Calculated properties

At the ωB97M-V//ωB97X-D3(BJ) level, the reactant complex of the gas-phase protolysis In(OH)F2 + H2O → In(OH)2F + HF (singlet) (remark: not checked against measurements) shows an enthalpy minus the summed enthalpies of the isolated reactants, all at 298 K of -87.8 kJ mol⁻¹.
At the ωB97M-V//ωB97X-D3(BJ) level, the product complex of the gas-phase ligand exchange TaH2(CH3O)3 + SiH4 → TaH3(CH3O)2 + SiH3OCH3 (singlet) (remark: not checked against measurements) shows an enthalpy minus the summed enthalpies of the isolated reactants, all at 298 K of 8.4 kJ mol⁻¹.
According to r2SCAN-D4//ωB97X-D3(BJ), the MoO(OH)$_3$Cl···H$_2$O precursor complex on the gas-phase protolysis pathway to MoO(OH)$_4$ + HCl (singlet) (remark: not checked against measurements) has an enthalpy minus the summed enthalpies of the isolated reactants, all at 298 K of -48.8 kJ mol⁻¹.
At the PBE0-D3(BJ)//ωB97X-D3(BJ) level, the pre-reaction complex of the gas-phase protonolysis ZnCl$_2$ + (CH$_3$)$_3$CNH$_2$ → Zn((CH$_3$)$_3$CNH)Cl + HCl (singlet) (remark: not checked against measurements) shows an enthalpy minus the summed enthalpies of the isolated reactants, all at 298 K of -112.2 kJ mol⁻¹.
According to PW6B95-D3(BJ)//ωB97X-D3(BJ), the product complex of the gas-phase protolysis TaH2(CH3O)Cp2 + CH3OH → TaH(CH3O)2Cp2 + H2 (singlet) (remark: not checked against measurements) has an enthalpy minus the summed enthalpies of the isolated reactants, all at 298 K of -56.6 kJ mol⁻¹.
According to r2SCAN-D4//ωB97X-D3(BJ), the reactant complex of the gas-phase ligand exchange MoHCp(CO)3 + AlCl3 → MoCpCl(CO)3 + AlHCl2 (singlet) (remark: not checked against measurements) has an enthalpy minus the summed enthalpies of the isolated reactants, all at 298 K of -62.1 kJ mol⁻¹.
According to PBE0-D3(BJ)//ωB97X-D3(BJ), the reactant complex of the gas-phase oxidative addition Rh(acac) + Cl2 → Rh(acac)Cl2 (triplet; acac: acetylacetonate) (remark: not checked against measurements; a ground state's spin is unsure) has an enthalpy minus the summed enthalpies of the isolated reactants, all at 298 K of -83.3 kJ mol⁻¹.
According to ωB97M-V//ωB97X-D3(BJ), the reactant complex of the gas-phase ligand exchange Mo(CH3)2F4 + Al(CH3)3 → Mo(CH3)3F3 + Al(CH3)2F (singlet) (remark: not checked against measurements) has an enthalpy minus the summed enthalpies of the isolated reactants, all at 298 K of -61.1 kJ mol⁻¹.
At the ωB97M-V//ωB97X-D3(BJ) level, the reactant complex of the gas-phase abstraction Co(Me-amd)2 + H → Co(CH3NC(CH2)NCH3)(Me-amd) + H2 (quintet; Me-amd: N,N'-dimethylacetamidinate) (remark: not checked against measurements) shows an enthalpy minus the summed enthalpies of the isolated reactants, all at 298 K of 1.7 kJ mol⁻¹.
According to PW6B95-D3(BJ)//ωB97X-D3(BJ), the pre-reaction complex of the gas-phase ligand exchange Sn(C$_2$H$_5$)Cl$_3$ + Zn(C$_2$H$_5$)$_2$ → Sn(C$_2$H$_5$)$_2$Cl$_2$ + Zn(C$_2$H$_5$)Cl (singlet) (remark: not checked against measurements) has an enthalpy minus the summed enthalpies of the isolated reactants, all at 298 K of -29.0 kJ mol⁻¹.
According to r2SCAN-D4//ωB97X-D3(BJ), the gas-phase Pt(CH$_2$CHCH$_2$)$_2$ + SiCl(CH$_3$)$_3$ ligand-exchange product complex before dissociation into Pt(CH$_2$CHCH$_2$)Cl and Si(CH$_2$CHCH$_2$)(CH$_3$)$_3$ (singlet) (remark: not checked against measurements) has an enthalpy minus the summed enthalpies of the isolated reactants, all at 298 K of -12.3 kJ mol⁻¹.
At the PW6B95-D3(BJ)//ωB97X-D3(BJ) level, the reactant complex of the gas-phase abstraction Cu(dmap)2 + OH → Cu(CH3N(CH2)CH2CH(CH3)O)(dmap) + H2O (singlet; dmap: 1-dimethylamino-2-propoxide) (remark: not checked against measurements) shows an enthalpy minus the summed enthalpies of the isolated reactants, all at 298 K of -94.4 kJ mol⁻¹.
According to PBE0-D3(BJ)//ωB97X-D3(BJ), the gas-phase In(C$_2$H$_5$)Cl$_2$ + Zn(C$_2$H$_5$)$_2$ ligand-exchange product complex before dissociation into In(C$_2$H$_5$)$_2$Cl and Zn(C$_2$H$_5$)Cl (singlet) (remark: not checked against measurements) has an enthalpy minus the summed enthalpies of the isolated reactants, all at 298 K of -145.3 kJ mol⁻¹.
At the PBE0-D3(BJ)//ωB97X-D3(BJ) level, the product complex (PC) of the gas-phase protolysis reaction V(N(CH$_3$)$_2$)4 + HCOOH → V(N(CH$_3$)$_2$)3(HCOO) + HN(CH$_3$)$_2$ (doublet) (remark: not checked against measurements) shows an enthalpy minus the summed enthalpies of the isolated reactants, all at 298 K of -87.2 kJ mol⁻¹.
According to PW6B95-D3(BJ)//ωB97X-D3(BJ), the reactant complex of the gas-phase ligand exchange Ga(C2H5)(CH3)2 + Zn(C2H5)2 → Ga(C2H5)2(CH3) + Zn(C2H5)(CH3) (singlet) (remark: not checked against measurements) has an enthalpy minus the summed enthalpies of the isolated reactants, all at 298 K of -31.0 kJ mol⁻¹.
At the ωB97M-V//ωB97X-D3(BJ) level, the product complex of the gas-phase ligand exchange Ir(acac)(cod) + SiH3N(CH3)2 → Ir(N(CH3)2)(cod) + SiH3OC(CH3)(CHC(CH3)(O)) (singlet; acac: acetylacetonate, cod: 1,5-cyclooctadiene) (remark: not checked against measurements) shows an enthalpy minus the summed enthalpies of the isolated reactants, all at 298 K of -45.4 kJ mol⁻¹.
According to ωB97M-V//ωB97X-D3(BJ), the MoCl$_4$···PH$_3$ precursor complex on the gas-phase protolysis pathway to Mo(PH$_2$)Cl$_3$ + HCl (triplet) (remark: not checked against measurements) has an enthalpy minus the summed enthalpies of the isolated reactants, all at 298 K of -62.9 kJ mol⁻¹.
According to ωB97M-V//ωB97X-D3(BJ), the reactant complex of the gas-phase abstraction MoH2(EtCp)2 + OH → MoH2(cyclo[C(CHCH3)CHCHCHCH])(EtCp) + H2O (doublet) (remark: not checked against measurements) has an enthalpy minus the summed enthalpies of the isolated reactants, all at 298 K of -137.2 kJ mol⁻¹.
At the r2SCAN-D4//ωB97X-D3(BJ) level, the reactant complex of the gas-phase oxidative addition Rh(C2H4)Cp + SiHCl3 → RhH(SiCl3)(C2H4)Cp (singlet) (remark: not checked against measurements) shows an enthalpy minus the summed enthalpies of the isolated reactants, all at 298 K of -60.8 kJ mol⁻¹.
According to PW6B95-D3(BJ)//ωB97X-D3(BJ), a ligand-transfer intermediate in the gas-phase reaction NbF$_5$ + Ga(CH$_3$)$_3$ → Nb(CH$_3$)F$_4$ + Ga(CH$_3$)$_2$F (singlet, with both the old and the new bonds) (remark: not checked against measurements) has an enthalpy minus the summed enthalpies of the isolated reactants, all at 298 K of -49.0 kJ mol⁻¹.
According to PW6B95-D3(BJ)//ωB97X-D3(BJ), the reactant complex of the gas-phase abstraction Rh(EtCp)(cod) + CH3 → Rh(cyclo[CH2CH2CHCHCH2CHCHCH])(EtCp) + CH4 (doublet; cod: 1,5-cyclooctadiene) (remark: not checked against measurements) has an enthalpy minus the summed enthalpies of the isolated reactants, all at 298 K of -2.2 kJ mol⁻¹.
According to PBE0-D3(BJ)//ωB97X-D3(BJ), the reactant complex of the gas-phase oxidative addition Cu(acac) + N2H4 → Cu(acac)(NH2)2 (singlet; acac: acetylacetonate) (remark: not checked against measurements) has an enthalpy minus the summed enthalpies of the isolated reactants, all at 298 K of -121.3 kJ mol⁻¹.
According to PBE0-D3(BJ)//ωB97X-D3(BJ), a ligand-transfer intermediate in the gas-phase reaction YCl$_3$ + AlH(CH$_3$)$_2$ → YHCl$_2$ + Al(CH$_3$)$_2$Cl (singlet, with both the old and the new bonds) (remark: not checked against measurements) has an enthalpy minus the summed enthalpies of the isolated reactants, all at 298 K of -157.4 kJ mol⁻¹.
At the PW6B95-D3(BJ)//ωB97X-D3(BJ) level, the reactant complex of the gas-phase abstraction Ta((CH3)3CN)(N(CH3)2)3 + CH3 → Ta(CH3C(CH2)(CH3)N)(N(CH3)2)3 + CH4 (doublet) (remark: not checked against measurements) shows an enthalpy minus the summed enthalpies of the isolated reactants, all at 298 K of -6.3 kJ mol⁻¹.
According to PW6B95-D3(BJ)//ωB97X-D3(BJ), the product complex of the gas-phase ligand exchange Rh(C2H4)2(acac) + SiH2Cl2 → Rh(C2H4)2Cl + SiH2ClOC(CH3)(CHC(CH3)(O)) (singlet; acac: acetylacetonate) (remark: not checked against measurements) has an enthalpy minus the summed enthalpies of the isolated reactants, all at 298 K of -42.5 kJ mol⁻¹.
At the PW6B95-D3(BJ)//ωB97X-D3(BJ) level, the reactant complex of the gas-phase ligand exchange Ti(N(CH3)2)2Cl2 + Al(CH3)3 → Ti(N(CH3)2)2(CH3)Cl + Al(CH3)2Cl (singlet) (remark: not checked against measurements) shows an enthalpy minus the summed enthalpies of the isolated reactants, all at 298 K of -77.6 kJ mol⁻¹.
At the r2SCAN-D4//ωB97X-D3(BJ) level, the reactant complex of the gas-phase ligand exchange TiHI3 + AlH3 → TiH2I2 + AlH2I (singlet) (remark: not checked against measurements) shows an enthalpy minus the summed enthalpies of the isolated reactants, all at 298 K of -152.0 kJ mol⁻¹.
At the PW6B95-D3(BJ)//ωB97X-D3(BJ) level, an intermediate species formed as PtF$_6$ and HBr undergo gas-phase protonolysis to PtBrF$_5$ and HF (triplet, whose only reacting bonds are the old Pt-F and the new H-F) (remark: not checked against measurements; strong spin-orbit coupling is left out) shows an enthalpy minus the summed enthalpies of the isolated reactants, all at 298 K of -133.7 kJ mol⁻¹.
According to PBE0-D3(BJ)//ωB97X-D3(BJ), the product complex of the gas-phase protolysis TaH2Cp2Cl + HCl → TaHCp2Cl2 + H2 (singlet) (remark: not checked against measurements) has an enthalpy minus the summed enthalpies of the isolated reactants, all at 298 K of -74.5 kJ mol⁻¹.
At the PBE0-D3(BJ)//ωB97X-D3(BJ) level, the Ta(CH$_3$)$_3$Cl$_2$···CH$_3$SH precursor complex on the gas-phase protolysis pathway to Ta(CH$_3$S)(CH$_3$)$_2$Cl$_2$ + CH$_4$ (singlet) (remark: not checked against measurements) shows an enthalpy minus the summed enthalpies of the isolated reactants, all at 298 K of -23.1 kJ mol⁻¹.
According to ωB97M-V//ωB97X-D3(BJ), the product complex of the gas-phase ligand exchange SiH3N(CH3)2 + In(CH3)3 → SiH2(CH3)(N(CH3)2) + InH(CH3)2 (singlet) (remark: not checked against measurements) has an enthalpy minus the summed enthalpies of the isolated reactants, all at 298 K of -99.2 kJ mol⁻¹.
According to PW6B95-D3(BJ)//ωB97X-D3(BJ), the product complex of the gas-phase protolysis Rh(CH2CHCHCH2)Cp + HI → Rh(CH2CHCHCH2)I + CpH (singlet) (remark: not checked against measurements) has an enthalpy minus the summed enthalpies of the isolated reactants, all at 298 K of -44.7 kJ mol⁻¹.